DFT results

r2SCAN+rVV10 predicts that the reaction O-H* + GaEt3 → O-GaEt2* + C2H6 (first ligand exchange) on a-InGaZnO₄ at a surface coverage of 6.9 OH/nm² (1.16 nm² cell) (remark: one patch of a glass that a learned potential made) has a H-C distance at the transition state (a bond that the reaction forms) of 1.35 Å, a Ga-O distance at the transition state (a bond that the reaction forms) of 3.04 Å, a O-H distance at the transition state (a bond that the reaction breaks) of 1.28 Å, a Ga-C distance at the transition state (a bond that the reaction breaks) of 2.26 Å and a lower bound on the transition state's imaginary frequency of 1025 cm-1.
r2SCAN+rVV10 gives the reaction O-H* + O-ZnEt* → (O)2Zn* + C2H6 (later ligand exchange; following O-H* + ZnEt2 → O-ZnEt* + C2H6; the grafted Zn is bonded to two O and one OH of the surface) on hydroxylated monoclinic HfO₂ (001) with a bridging OH density of 7.6 nm⁻² (1.06 nm² cell) a H-C distance at the transition state (a bond that the reaction forms) of 1.40 Å, a O-H distance at the transition state (a bond that the reaction breaks) of 1.30 Å, a Zn-C distance at the transition state (a bond that the reaction breaks) of 2.11 Å and a lower bound on the transition state's imaginary frequency of 1364 cm-1.